Simulation summary

CrVO4-type InPO4, Si dopant on an In site, substituted fraction x = 1/6
functional: DFT-r2SCAN
energy of substitution: 1.22 eV

CdPb3Ta4O14 in R-3m
functional: LC-ωPBE
calculated bandgap: 8.12 eV